Calculated properties

[PBEsol on r²SCAN geometries] amorphous Al2O3 between Mo(110) electrodes with 6.2 more O per nm², Si on Al's site (2.9 Å into the amorphous Al2O3 from the electrode's outer plane; nearest its centre are Si at 0.0 Å, O at 1.6 Å and O at 1.6 Å) in a stack (remark: atoms' shifts narrowly missed their lab check; one small model of the interface; the stack has a lower, rebuilt form; includes a wider rearrangement of the stack): change in initial-state Mo 3d binding energy caused by the defect at one atom 3.4 Å from its centre = 0.08 eV, change in initial-state O 1s binding energy caused by the defect at one atom 3.6 Å from its centre = 0.32 eV, change in initial-state O 1s binding energy caused by the defect at one atom 3.7 Å from its centre = 0.27 eV